DFT results

We ran HSE06@PBE on tetragonal As1 Mg1 Na1(1 0 0) surface in #129 (thickness t = 10.9 Å) and found that its ionization energy is 4.62 eV.

When a sheet of monoclinic Hf2 S8 Sn1 Ti1 in #10 (1 layer thick) is calculated with LDA, the ionization energy is 6.45 eV.

When monoclinic ordered GaAs0.75Sb0.25(0 1 0) surface in #8 (thickness t = 6.1 Å) is calculated with PBEsol, the ionization energy is 5.20 eV.

When trigonal Al1 B1 N2(11-20) surface in #156 (thickness t = 7.1 Å) is calculated with HSE06@PBE, the ionization energy is 5.82 eV.

When the (100) surface of SiGeN2O in P21 (19.3 Å film) is calculated with PBE, the ionization energy is 6.79 eV.

When the (001) surface of rock-salt MgS in Fm-3m (7.8 Å film) is calculated with PBE, the ionization energy is 5.58 eV.

We ran RPBE on rhombohedral ordered Sn0.5Ge0.25Si0.25(11-20) surface in #160 (H-terminated 4.3 Å slab) and found that its ionization energy is 4.82 eV.

When B1 lead(II) selenide(0 0 1) surface (thickness t = 18.3 Å) is calculated with PBEsol, the ionization energy is 4.47 eV.

We ran revPBE+D3(BJ) on a sheet of tellurite (tellurium dioxide) (2L) and found that its ionization energy is 5.78 eV.

When α-tin(0 0 1) surface in #227 (H-terminated 10.0 Å slab) is calculated with PBEsol, the ionization energy is 4.86 eV.

We ran r2SCAN on monoclinic KO3Cl(0 1 0) surface (thickness t = 11.2 Å) and found that its ionization energy is 7.02 eV.

We ran PBEsol on a sheet of Cl5 I1 Pb3 (remark: doubtful) and found that its ionization energy is 6.93 eV.

When the (0 0 1) surface of galena (lead(II) sulfide) in #225 (thickness t = 17.7 Å) is calculated with revPBE, the ionization energy is 4.22 eV. When PbS (Fm-3m) is measured, the ionisation energy is 5 eV (photoemission threshold).

We ran PBE on the neutral point defect Zr_{Hf} (next to 5 S and 1 Se) in a sheet of Hf2 S3 Se3 Zr1 (supercell size: 27 atoms) and found that its ionization energy is 5.78 eV.

When the point defect As_{S} in a sheet of copper tungsten sulfide (Cu2WS4) (6.25% As doping) is calculated with PBEsol (remark: doubtful), the ionization energy is 5.56 eV.

We ran LDA on tetragonal Cu1 Se2 Tl1(1 1 0) surface in #122 (thickness t = 6.2 Å) and found that its ionization energy is 5.19 eV.